Experiment gives SiC (α, P63mc) a hole mass of 1 m_e (weighted average). DFT (PBEsol) gives 2H-SiC in P63mc a directionally averaged hole effective mass (harmonic mean) of 0.733 m_e.

DFT-LDA predicts that cubic Na4Br3Cl in Pm-3m, no. 221 (biaxially strained by +2% in the (001) plane) has a directionally averaged hole effective mass (harmonic mean) of 0.937 m_e, a strain energy of 3.343 meV/atom and a mean biaxial stress (tension positive) of 1.165 GPa.

DFT (PBEsol) predicts that monoclinic InGa3Al2N6 in Cm, no. 8 (biaxially strained by -1% in the (001) plane) (remark: doubtful) has a directionally averaged hole effective mass (harmonic mean) of 0.601 m_e.

DFT (PBEsol) gives monoclinic Ga2AlBN4 in Pm, no. 6 (biaxially strained by -2% in the (001) plane) (remark: doubtful) a directionally averaged hole effective mass (harmonic mean) of 0.593 m_e.

PBEsol+U gives Hf2ZrGeO8 in Cm (remark: doubtful) a directionally averaged hole effective mass (harmonic mean) of 5.222 m_e.

MS2 gives cubic SnSi3C4 in P-43m, no. 215 a directionally averaged hole effective mass (harmonic mean) of 0.604 m_e.

DFT (PBEsol) predicts that AlBN2 in P3m1 has a directionally averaged hole effective mass (harmonic mean) of 0.838 m_e.

DFT-LDA gives In3GaSe4 in P3m1 (-1% biaxial strain in the (0001) plane) a directionally averaged hole effective mass (harmonic mean) of 0.105 m_e.

DFT (PBE) predicts that orthorhombic Zr3Ge3N8 in Imm2, no. 44 (remark: doubtful) has a directionally averaged hole effective mass (harmonic mean) of 2.643 m_e.

DFT (PBE) predicts that monoclinic GeSi3O8 in P2/m, no. 10 has a directionally averaged hole effective mass (harmonic mean) of 1.318 m_e, a shear modulus (VRH average) of 176.0 GPa, a Young's modulus (Voigt–Reuss–Hill average) of 428.1 GPa, a Hill-averaged Poisson ratio of 0.216 and a longitudinal wave velocity of the polycrystalline aggregate of 10.21 km s⁻¹.

r2SCAN+D3(BJ)-ATM gives Sc7InN8 in C2/m a directionally averaged hole effective mass (harmonic mean) of 0.436 m_e.

mBJ predicts that monoclinic AgScSSe in Cc, no. 9 (remark: doubtful) has a directionally averaged hole effective mass (harmonic mean) of 1.332 m_e.

DFT (PBE) gives orthorhombic Li2AgCl3 in Immm, no. 71 (+2.4% biaxial (100) strain at constant perpendicular cell length) (remark: doubtful) a directionally averaged hole effective mass (harmonic mean) of 1.371 m_e.

GLLB-SC gives trigonal SnSiC2 in P3m1, no. 156 a directionally averaged hole effective mass (harmonic mean) of 0.412 m_e.

PBE+D3(BJ) gives hexagonal InGaS2 in P-6m2, no. 187 a directionally averaged hole effective mass (harmonic mean) of 0.350 m_e, a shear modulus (VRH average) of 18.07 GPa, a Young's modulus (Voigt–Reuss–Hill average) of 45.49 GPa, an elastic stiffness constant C11 of 87.87 GPa and an elastic stiffness constant C12 of 26.13 GPa.

DFT (PBEsol) gives monoclinic Al3B3N5As in Cm, no. 8 a directionally averaged hole effective mass (harmonic mean) of 0.565 m_e.

DFT (PBEsol) gives cubic Ba2YPaO6 in Fm-3m, no. 225 a directionally averaged hole effective mass (harmonic mean) of 0.987 m_e.

DFT (PBE) gives monoclinic chromium(II) fluoride in P2_1/c, no. 14 (+2.25% [100] uniaxial strain) (remark: doubtful) a directionally averaged hole effective mass (harmonic mean) of 6.284 m_e.

rev-vdW-DF2 predicts that h-boron nitride (+1% [1-100] uniaxial strain) (remark: doubtful) has a directionally averaged hole effective mass (harmonic mean) of 0.946 m_e.

PBE+D3 predicts that orthorhombic Cd2Zn6SeS5Te2 in Cmm2, no. 35 (remark: doubtful) has a directionally averaged hole effective mass (harmonic mean) of 0.284 m_e.

r2SCAN+rVV10 gives tetragonal CdZnSe2 in P-4m2, no. 115 (biaxially strained by +1% in the (001) plane) a directionally averaged hole effective mass (harmonic mean) of 0.251 m_e.

DFT (PBEsol) gives tetragonal Sc2InN3 in P4/mmm, no. 123 (remark: doubtful: the gap is so narrow that the bands may be inverted) a directionally averaged hole effective mass (harmonic mean) of 0.506 m_e.

rev-vdW-DF2 gives Sn5Ge3O8 in Cm (at 1 GPa) a directionally averaged hole effective mass (harmonic mean) of 1.039 m_e.

PBE+rVV10L predicts that Sn2Ge2Se3Te in Pm has a directionally averaged hole effective mass (harmonic mean) of 0.294 m_e.

DFT-LDA gives monoclinic MoSeTe in Pm, no. 6 a directionally averaged hole effective mass (harmonic mean) of 1.132 m_e.

DFT (r2SCAN) predicts that a two-dimensional crystal of Ga3As2N (fixed Ga3P2N cell) has a directionally averaged hole effective mass (harmonic mean) of 0.562 m_e.

DFT (PBE) gives orthorhombic LaOH in Fddd, no. 70 (pressurized to 3 GPa) (remark: doubtful) a directionally averaged hole effective mass (harmonic mean) of 1.147 m_e.

DFT (PBE) predicts that orthorhombic K2CuAs in Cmcm, no. 63 (pressurized to 1.5 GPa) has a directionally averaged hole effective mass (harmonic mean) of 1.915 m_e.

DFT (PBE) gives tetragonal BaSc2Si2 in P4mm, no. 99 a directionally averaged hole effective mass (harmonic mean) of 1.013 m_e.

SCAN gives hexagonal GeSnO4 in P6_3, no. 173 a directionally averaged hole effective mass (harmonic mean) of 3.211 m_e.

DFT (r2SCAN) predicts that cubic Sr2HfSnO6 in Fm-3m, no. 225 (pressurized to 2 GPa) has a directionally averaged hole effective mass (harmonic mean) of 1.177 m_e.

DFT (PBE) gives monoclinic Sn2GeSi3N8 in Pm, no. 6 (biaxially strained by -2% in the (010) plane) (remark: doubtful) a directionally averaged hole effective mass (harmonic mean) of 2.147 m_e.